First-principles data

Calculations on a (1 1 0)-oriented surface of triiron silicide (Fe3Si) (Fm-3m) (t_film = 5.9 Å) with LDA yield a calculated bandgap of 0.0 eV. When bulk Fe3Si (Fm-3m) is measured, the band gap is 0 eV (metallic, no gap).
Calculations on a neutral S vacancy defect (Vac_S) in tetragonal zirconium oxysulfide (P4/nmm) (simulation box of 24 atoms) with PBE yield an average outward displacement of the defect's nearest neighbors of -0.033 angstrom and a maximum displacement of a host atom from its unrelaxed position of 0.087 angstrom.
With PBE, we obtain for the (010) surface of CoCuGaAs (Pmn21) (5.8 Å film) a surface energy γ of 1.4 J/m^2.
With CHGNet 0.3.0 (machine-learned potential), we obtain for the (010) surface of HfZrO4 (P21/m) (3.6 Å film) a surface energy γ of 0.7 J/m^2.
Calculations on LaYRh6B2 (P4/mmm) with SevenNet-l3i5 (machine-learned potential) yield a C44 of 25.68 GPa.
With BLYP, we obtain for a (1 0 0)-oriented surface of lautite (AsCuS) (Pnma) (t_film = 11.3 Å) a calculated bandgap of 0.3 eV.
With PBEsol, we obtain for a (1 1 0)-oriented surface of cubic boron nitride (t_film = 12.8 Å) an electron affinity χ of 4.3 eV. In experiments on BN (cubic, F-43m), the electron affinity is -0.3 eV.
With LDA (VWN), we obtain for a nanosheet of matlockite-type calcium hydride bromide (3-layer stack) a calculated minimum direct band gap of 3.826 eV.
Calculations on Al3B2Ga2N8Sc (Cm) with PBE (remark: doubtful: the cell and its end members may not have kept one structure) yield a mixing enthalpy with respect to Aem2 GaAl2BN4 and Aem2 GaSc2BN4 of 43.73 meV atom⁻¹.
Calculations on TiO2 (Pnma) with PBE yield a calculated minimum direct band gap of 3.342 eV. As measured, TiO2 (anatase, I41/amd) has a smallest direct gap of 3.5 eV.
With LDA, we obtain for a sheet of ZrSSe (P3m1) (4 layers) (remark: doubtful) an electron affinity χ of 5.5 eV.
Calculations on the (11-20) surface of Al2NP (R3m) (8.6 Å film) with PBE+D3(BJ) (remark: doubtful: it includes the strain energy of another functional's geometry) yield a surface energy γ of 0.7 J/m^2.
Calculations on CdTe2Zn (P3m1) with PBE yield a calculated bandgap of 0.6 eV.
Calculations on Si-site Ga (Ga_Si) (site 5 of 5) in GePbSi14 (P-42m) (1 of 28 replaced) with PBEsol (remark: doubtful: it includes the strain energy of another functional's geometry) yield an energy of substitution of 0.2 eV.
Calculations on Ta-site W (W_Ta) (site 1 of 3) in C7Ta5Zr2 (P-1) (1 of 10 replaced) with r²SCAN yield an energy of substitution of 1.9 eV.
Calculations on Sn-site In (In_Sn) in PbSSeSn (R3m) (1 of 7 replaced) with PET-OMat-S (machine-learned potential) yield an energy of substitution of 0.1 eV.
With PBEsol, we obtain for a (1 0 0)-oriented surface of B2Co2La (I4/mmm) (t_film = 7.1 Å) a workfunction of 3.9 eV.
With WC, we obtain for Cd4S2SeTe (Pm) a mean atomic volume of 28 Å³/atom.
Calculations on S-site As (As_S) (next to 3 W) in S2Se2TaW (P3m1) (biaxial ε∥ = -2.4% on (0001), 25% As) with PBE+D3(BJ) (remark: doubtful) yield a DOS within ~0.4 eV of EF of 0.551 states/eV per atom.
Calculations on Bi2P2S3 (C2/m) with PBEsol (remark: doubtful: the cells may differ in a second way, such as a distortion that only some of them made, so their differences needn't come from the stated change) yield a mean atomic volume of 21 Å³/atom.
Calculations on hafnium tetrachloride (HfCl4) (P2/c) with r2SCAN+rVV10 yield a bulk modulus B0 of 14 GPa.
With PBEsol, we obtain for In2ScAlAs4 (P3m1) an enthalpy of formation of -0.4 eV per atom.
Calculations on the (100) surface of Pd2TeSe3 (P21) (6.1 Å film) with r²SCAN yield an electron affinity χ of 4.4 eV.
With WC, we obtain for Ga5InP3Sb3 (Cm) a mean atomic volume of 25 Å³/atom.